We ran SevenNet-l3i5 (machine-learned potential) on a neutral sulfur vacancy (V_S) (site 2 of 2) in Mg2SnS3 (space group Immm) (30-atom supercell, referenced to the pure elements) and found that its E_form is 2.18 eV.

When a neutral oxygen vacancy (V_O) (next to 2 Nb) in Ba2NbTiO6 (space group P4/mmm) (30-atom supercell, referenced to the pure elements) is calculated with PBEsol, the E_form is 6.55 eV.

We ran PET-MAD-S 1.6 (machine-learned potential) on a neutral In interstitial in InAlSb2 (space group P3m1) (36-atom cell, from the pure elements) and found that its E_form is 1.00 eV.

When a neutral aluminum antisite on the antimony site (Al_Sb) (site 1 of 2) in AuAlSb4O12 (space group P2/m) (36-atom supercell, referenced to the pure elements) is calculated with r²SCAN+SOC (remark: doubtful: it includes the strain energy of another functional's geometry), the E_form is -4.43 eV.

When a neutral tungsten vacancy (V_W) (next to 1 Mo, 1 Nb, 3 Ta and 9 W) in TaNbW5Mo (space group R3m) (32-atom supercell, referenced to the pure elements) is calculated with PET-OMAD-S (machine-learned potential), the E_form is 3.25 eV.

We ran MACE-MPA-0 (machine-learned potential) on a neutral native nitrogen interstitial (N_i) in cubic aluminum nitride (space group F-43m) (54-atom supercell, Al-rich conditions) and found that its E_form is 7.24 eV.

We ran MACE-MPA-0 (machine-learned potential) on a neutral molybdenum vacancy (V_Mo) in HfMoCN (space group P3m1) (36-atom supercell, referenced to the pure elements) (remark: doubtful: it relaxed to a cell whose proportions differ from the given one's by over 8%) and found that its E_form is 2.37 eV.

When a neutral silicon antisite on the gold site (Si_Au) in SrAuSi3 (space group I4mm) (25-atom supercell, referenced to the pure elements) is calculated with RPBE (remark: doubtful: it includes the strain energy of another functional's geometry), the E_form is 1.21 eV.

When a neutral nitrogen vacancy (V_N) (next to 6 Sc) in Sc3Y2N5 (space group I4/mmm) (50-atom supercell, referenced to the pure elements) is calculated with PET-OMat-S+D3(BJ) (machine-learned potential), the E_form is 3.51 eV.

When a neutral selenium vacancy (V_Se) in CdZn2S2Se (space group P3m1) (24-atom supercell, referenced to the pure elements) is calculated with PET-OMat-S (machine-learned potential), the E_form is 3.39 eV.

We ran PBE on a neutral silicon antisite on the tin site (Si_Sn) (site 1 of 2) in Sn2Si3C5 (space group Cm) (30-atom supercell, referenced to the pure elements) and found that its E_form is -2.05 eV.

We ran PBEsol on a neutral silicon vacancy (V_Si) (next to 3 Si and 1 Sn) in SnSi3 (space group R-3m) (32-atom supercell, Si-rich conditions) (remark: doubtful: a label or description may not fit the structure that was computed) and found that its E_form is 0.77 eV.

When a neutral C-on-Si antisite (next to 4 Ge) in Si4CGe3 (space group Amm2) (32-atom cell, from the pure elements) is calculated with PBEsol, the E_form is 1.03 eV.

When a neutral nitrogen vacancy (V_N) (next to 5 Nb and 1 Ta) in TaNb3N4 (space group Imm2) (32-atom supercell, referenced to the pure elements) is calculated with PET-OMAD-S (machine-learned potential), the E_form is 2.29 eV.

We ran PBE on the neutral oxygen interstitial (O_i) in In2CS (space group R3m) (28-atom supercell, referenced to the pure elements) (remark: doubtful: it includes the strain energy of another functional's geometry) and found that its E_form is -0.21 eV.

When a neutral O vacancy (next to 3 Ga and 1 Mg) in inverse spinel MgGa2O4 (space group Imma) (28-atom cell, from the pure elements) is calculated with PBEsol, the E_form is 5.02 eV.

We ran PBEsol on a neutral W vacancy (site 2 of 2) in W3Mo2N5 (space group P-6m2) (40-atom cell, from the pure elements) and found that its E_form is -1.41 eV.

We ran PBE on a neutral sulfur vacancy (V_S) (site 1 of 2) in dipotassium disulfide (space group P-62m) (36-atom supercell, S-rich conditions) and found that its E_form is 0.90 eV.

We ran PBE on a neutral copper vacancy (V_Cu) in Ni2Cu (space group P-3m1) (27-atom supercell, Ni-rich conditions) and found that its E_form is 1.31 eV.

When a neutral oxygen vacancy (V_O) (site 1 of 3) in ZrSn3O8 (space group Immm) (24-atom supercell, referenced to the pure elements) is calculated with MS2 (remark: doubtful: it includes the strain energy of another functional's geometry), the E_form is 4.74 eV.

When a neutral fluorine vacancy (V_F) (next to 1 Mn and 2 Ni) in MnNiF4 (space group Cmmm) (24-atom supercell, referenced to the pure elements) is calculated with r²SCAN+rVV10 (remark: doubtful: it includes the strain energy of another functional's geometry), the E_form is 5.37 eV.

We ran MACE-MPA-0 (machine-learned potential) on a neutral gallium vacancy (V_Ga) (site 1 of 2) in Ga2AlP3 (space group P3m1) (24-atom supercell, referenced to the pure elements) and found that its E_form is 2.89 eV.

We ran PBE on a neutral Cd vacancy (site 2 of 5) in Cd5HgS3Te3 (space group Pm) (24-atom cell, from the pure elements) and found that its E_form is 2.18 eV.

When a neutral B vacancy in TiB (space group Pnma) (32-atom cell, B-rich) is calculated with PBEsol, the E_form is 3.52 eV.

We ran WC on a neutral silicon vacancy (V_Si) (site 1 of 9) in GeSi9 (space group R3m) (30-atom supercell, Ge-rich conditions) (remark: doubtful: it includes the strain energy of another functional's geometry) and found that its E_form is 3.32 eV.

We ran PBE on a neutral silicon vacancy (V_Si) (site 1 of 11) in Ge5Si11 (space group Pm) (32-atom supercell, Si-rich conditions) (remark: doubtful: it includes the strain energy of another functional's geometry) and found that its E_form is 2.06 eV.

When a neutral Nb vacancy in ScNbH2 (space group Pmmm) (32-atom cell, from the pure elements) is calculated with PBE, the E_form is 2.13 eV.

We ran revTPSS on a neutral Zn-on-S antisite in Zn2SSe (space group P-4m2) (32-atom cell, from the pure elements) (remark: doubtful: it includes the strain energy of another functional's geometry) and found that its E_form is 4.75 eV.

We ran PBEsol on a neutral gallium vacancy (V_Ga) (site 1 of 8) in a sheet of Ga8Se5S3 (32-atom supercell, referenced to the pure elements) and found that its E_form is 2.64 eV.

When a neutral In vacancy in In4P3Sb (space group P-43m) (32-atom cell, from the pure elements) is calculated with LDA (remark: doubtful: it includes the strain energy of another functional's geometry), the E_form is 3.06 eV.

When a neutral phosphorus vacancy (V_P) (site 1 of 3) in In3Al2P5 (space group Imm2) (30-atom supercell, referenced to the pure elements) is calculated with r²SCAN (remark: doubtful: it includes the strain energy of another functional's geometry), the E_form is 3.17 eV.

We ran PBE on a neutral Ba vacancy (site 3 of 3) in Ba4Nb2O9 (space group P63/m) (30-atom cell, from the pure elements) (remark: doubtful: it includes the strain energy of another functional's geometry) and found that its E_form is 7.79 eV.